Relaxed structures from a DFT study of one F atom on free-standing graphene with a four-atom hole (one C and its three neighbours) whose 6 rim atoms each carry one H

They can include metastable forms, forms that only their symmetry keeps from distorting, and reference structures, such as a clean host or a free molecule. Many lattices were held, and may come from another functional. Learned potentials proposed many of the starting structures, and made any amorphous part.

A sheet (68 C, 1 F and 6 H atoms, net moment 1 μB), relaxed in r2SCAN+rVV10:
75
Lattice="14.7365 0 0 -7.3683 12.7622 0 0 0 14" pbc="T T F"
H -6.331 11.137 5.746
H -5.611 12.517 5.739
H 0.46 1.697 6.146
C 2.644 0.152 6.188
C 2.571 1.52 6.487
C 1.346 2.218 6.487
H 6.121 11.545 6.545
C -3.646 12.105 6.552
C -3.697 10.643 6.692
C 8.517 10.611 6.694
C -4.903 9.91 6.77
C 4.936 0.019 6.884
C 3.745 2.173 6.912
C 7.29 9.826 6.891
C -2.466 9.935 6.904
C 6.105 10.51 6.857
C 4.945 1.436 7.001
C 1.248 3.534 6.955
C -4.913 8.515 6.983
C -2.463 8.514 7.027
C -1.23 10.639 7.028
C 3.705 3.562 7.136
C 2.469 4.254 7.145
C -3.685 7.8 7.052
C -1.231 7.795 7.143
C 8.593 7.786 7.135
C 7.345 8.458 7.146
C -1.222 12.061 7.053
C 7.366 0.003 7.218
C 6.156 2.135 7.207
C 0.002 4.224 7.198
C -0.003 5.646 7.216
C -2.46 5.666 7.225
C -1.23 6.374 7.206
C 1.223 6.372 7.242
C 11.051 6.381 7.176
C -0.008 8.505 7.19
C -0.008 9.929 7.18
C 4.892 9.904 7.226
C 7.371 1.423 7.27
C 6.148 3.55 7.296
C 4.922 4.26 7.294
C 7.37 4.259 7.345
C 9.82 4.265 7.343
C 2.453 5.662 7.286
C 7.366 5.673 7.334
C 9.827 5.675 7.253
C 8.597 6.387 7.252
C 1.22 7.79 7.263
C 6.122 7.774 7.294
C 2.448 8.502 7.335
C 4.896 8.489 7.329
C 1.218 10.637 7.31
C 1.223 12.055 7.32
C 8.589 2.136 7.368
C -1.231 3.522 7.431
C 8.595 3.55 7.36
C 11.043 3.555 7.409
C 12.275 4.254 7.35
C 4.908 5.665 7.371
C 3.675 6.37 7.371
C 6.134 6.366 7.358
C 3.667 7.786 7.383
C 2.455 9.929 7.373
C 3.68 10.636 7.422
C 9.811 0.006 7.458
C 9.81 1.426 7.46
C 11.02 2.146 7.529
C 3.678 12.068 7.609
F -6.265 11.621 7.729
C 12.231 1.45 7.786
C 13.443 2.167 7.787
C 12.189 0.052 7.934
H -0.386 1.63 8.035
H 5.725 12.319 8.261

A sheet (68 C, 1 F and 6 H atoms, net moment 1 μB), relaxed in r2SCAN+rVV10:
75
Lattice="14.7365 0 0 -7.3683 12.7622 0 0 0 14" pbc="T T F"
H -6.209 11.536 5.667
C 8.581 10.503 5.97
C 7.402 9.843 6.231
C -4.901 9.892 6.215
H 6.16 11.607 6.258
C 8.616 7.764 6.386
C -4.893 8.48 6.357
C 7.387 8.457 6.419
C -3.684 10.625 6.429
C 8.609 6.359 6.491
C -3.665 7.782 6.513
C -2.455 9.921 6.525
C 4.931 -0.001 6.595
C 7.379 1.417 6.617
C 6.158 2.13 6.62
C 6.148 3.545 6.628
C 8.598 3.546 6.633
C 7.373 4.253 6.589
C 7.377 5.666 6.554
C 9.835 5.661 6.58
C -3.671 6.369 6.622
C 6.147 6.381 6.618
C 6.151 7.786 6.6
C -2.444 8.495 6.568
C -1.217 10.631 6.616
C -1.212 12.048 6.582
C -3.678 12.055 6.633
C 0.016 12.759 6.632
C 4.938 1.419 6.662
C 8.594 2.13 6.678
C 4.923 4.262 6.704
C 9.822 4.258 6.685
C 4.92 5.673 6.718
C -1.217 7.788 6.729
C 4.925 8.517 6.727
C 0.014 9.924 6.726
C 6.24 10.619 6.717
C 3.733 2.142 6.779
C 3.702 3.554 6.802
C -2.453 5.668 6.809
C 3.695 6.38 6.812
C 1.237 7.793 6.848
C 3.699 7.802 6.81
C 0.012 8.502 6.776
C 2.474 8.512 6.85
C 4.926 9.927 6.809
C 1.243 10.635 6.804
C 1.24 12.056 6.752
C 2.544 0.031 6.933
C 9.82 0.012 6.907
C 2.522 1.431 6.911
C 9.808 1.429 6.863
H 0.418 1.539 6.899
C 11.032 3.564 6.909
C 2.47 4.253 6.937
C 2.468 5.669 6.909
C -1.223 6.376 6.86
C 1.234 6.373 6.917
C 2.482 9.933 6.886
C 1.313 2.131 6.985
C 12.261 4.264 7.001
C 0.002 5.652 6.991
C 3.724 10.645 6.983
C 10.995 2.164 7.062
C 1.239 3.524 7.059
C -0.008 4.241 7.17
C 3.677 12.09 7.186
H -5.732 12.297 7.241
C -1.276 3.561 7.343
C 12.141 1.497 7.548
C 12.111 0.093 7.664
C 13.308 2.244 7.802
F 6.686 10.885 8.108
H 5.594 12.379 8.121
H -0.628 1.75 8.333

A sheet (68 C, 1 F and 6 H atoms, net moment 1 μB), relaxed in r2SCAN+rVV10:
75
Lattice="14.7365 0 0 -7.3683 12.7622 0 0 0 14" pbc="T T F"
H -6.179 11.525 5.714
C 8.588 10.513 6.087
H 6.165 11.616 6.083
C 7.359 9.858 6.281
C 6.138 10.558 6.301
C -4.925 9.913 6.422
C 8.6 7.785 6.644
C 7.369 8.474 6.572
C 9.826 8.497 6.618
C -3.694 10.64 6.604
C 4.929 0.013 6.728
C 6.141 7.793 6.716
C -2.466 9.934 6.704
C 4.938 9.941 6.677
C -3.682 12.072 6.741
C -1.217 12.062 6.734
C 7.379 0.01 6.789
C 4.939 1.431 6.794
C 7.377 1.428 6.805
C 6.158 2.139 6.798
C 6.148 3.556 6.822
C 7.371 4.263 6.827
C 7.37 5.676 6.797
C 6.143 6.382 6.801
C 8.599 6.378 6.77
C -3.684 7.8 6.767
C -2.456 8.508 6.775
C 4.921 8.512 6.766
C 0.006 9.933 6.847
C -1.226 10.643 6.767
C 2.52 1.444 6.932
H 0.432 1.514 6.893
C 8.592 2.14 6.888
C 3.733 2.156 6.865
C 3.701 3.563 6.906
C 8.594 3.556 6.88
C 4.924 4.27 6.861
C 9.815 4.269 6.945
C 4.918 5.682 6.873
C 9.823 5.679 6.864
C -3.685 6.385 6.883
C 3.691 6.389 6.927
C -1.228 7.799 6.899
C 1.234 7.801 6.937
C 3.694 7.807 6.884
C 0.003 8.512 6.897
C 2.466 8.517 6.895
C 2.482 9.946 6.899
C 1.238 10.646 6.885
C 3.711 10.66 6.917
C 1.236 12.065 6.869
C 2.522 0.041 6.972
C 9.82 0.017 7.006
C 9.807 1.435 7.024
C 1.307 2.138 6.981
C 2.468 4.259 7.018
C -2.461 5.676 7.022
C 2.464 5.676 7.006
C -1.231 6.382 7.028
C 1.231 6.377 7.014
C 1.237 3.527 7.103
C 11.029 3.567 7.117
C -0.003 5.654 7.106
C 11.003 2.159 7.206
C 12.261 4.267 7.184
C 3.692 12.083 7.163
C -0.01 4.239 7.251
H -5.8 12.376 7.335
C -1.266 3.547 7.444
C 12.174 0.049 7.603
C 12.175 1.462 7.583
C 13.351 2.199 7.835
H 5.751 12.346 7.912
F 7.479 12.419 8.046
H -0.578 1.634 8.286

A sheet (68 C, 1 F and 6 H atoms, net moment 1 μB), relaxed in r2SCAN+rVV10:
75
Lattice="14.7365 0 0 -7.3683 12.7622 0 0 0 14" pbc="T T F"
F 5.803 10.231 5.074
H -6.157 11.486 6.24
C 6.084 10.5 6.471
H 6.15 11.584 6.521
C 8.586 10.495 6.669
C 7.386 9.838 6.789
C 7.371 8.469 7.13
C -4.912 9.904 7.056
C -4.907 8.498 7.249
C 4.899 9.918 7.201
C 6.137 7.785 7.261
C 8.601 7.784 7.256
C 4.903 8.511 7.314
C -3.693 10.635 7.264
C 4.929 0.01 7.419
H 0.416 1.579 7.412
C 7.374 5.676 7.426
C 6.143 6.388 7.402
C 8.601 6.377 7.4
C -3.679 7.799 7.428
C -2.465 9.933 7.386
C -3.682 12.069 7.412
C -1.214 12.058 7.422
C 7.385 0.005 7.461
C 4.939 1.429 7.488
C 7.383 1.426 7.476
C 6.161 2.139 7.482
C 8.598 2.137 7.541
C 6.151 3.553 7.494
C 8.598 3.554 7.536
C 4.926 4.271 7.535
C 7.375 4.262 7.483
C 4.917 5.681 7.515
C 9.827 5.676 7.513
C -3.681 6.384 7.543
C 3.69 7.805 7.52
C -2.456 8.509 7.455
C 0.01 9.933 7.538
C -1.223 10.641 7.456
C 3.729 10.641 7.505
C 1.243 12.061 7.519
C 9.834 0.012 7.616
C 2.525 0.053 7.606
C 2.513 1.449 7.592
C 1.306 2.154 7.602
C 3.733 2.155 7.558
C 3.703 3.565 7.597
C 9.82 4.267 7.596
C 3.691 6.387 7.586
C -1.226 7.8 7.59
C 1.23 7.8 7.628
C 0.005 8.511 7.593
C 2.466 8.514 7.569
C 2.482 9.933 7.568
C 1.243 10.64 7.561
C 9.82 1.429 7.65
C 2.47 4.265 7.705
C -2.46 5.679 7.689
C 2.465 5.678 7.692
C -1.229 6.387 7.71
C 1.23 6.382 7.703
C 3.709 12.078 7.738
C 11.018 2.151 7.833
C 1.237 3.538 7.764
C 11.037 3.563 7.763
C 12.263 4.268 7.836
C -0.001 5.662 7.79
H -5.778 12.326 7.827
C -0.006 4.247 7.916
C -1.261 3.553 8.092
C 12.192 0.038 8.162
C 12.199 1.452 8.189
C 13.358 2.202 8.46
H 5.728 12.272 8.452
H -0.55 1.691 8.926
